r2SCAN+rVV10 predicts that gamma-CHBr$_3$ has a magnetic moment per atom of 0.00 μB per atom.

r2SCAN meta-GGA gives ZrTiFe$_2$Co$_4$ in P4/mmm a magnetic moment per atom of 1.43 μB per atom.